Simulation summary

TaMoCo6 (P4/mmm), W substituting for Ta, 1 in 4 by DFT (r2SCAN) (remark: doubtful: it includes the strain energy of another functional's geometry) → substitution energy 0.89 eV